Simulation summary

* CoAl (space group Pm3̄m), pure shear stress on the (112) plane in the [1̄1̄1] direction: r²SCAN distance between the Co-Co neighbours that the load stretches most (at 0% shear strain) 2.820 Å, distance between the Co-Co neighbours that the load stretches most (at 1.4% shear strain) 2.841 Å, distance between the Co-Co neighbours that the load stretches most (at 3.5% shear strain) 2.876 Å, distance between the Co-Co neighbours that the load stretches most (at 7% shear strain) 2.936 Å, distance between the Co-Co neighbours that the load stretches most (at 10.5% shear strain) 2.999 Å, distance between the Co-Co neighbours that the load stretches most (at 14% shear strain) 3.064 Å